Computed values

- O$_9$Pb$_3$SnTi$_2$ (Pmm2), +3.6% isotropic strain within the (010) plane: DFT (PBE) orientationally averaged effective hole mass (harmonic average) 0.779 m₀, energy relative to the unstrained structure 10.53 meV/atom, average of the two in-plane principal stresses (tension taken as positive) 3.268 GPa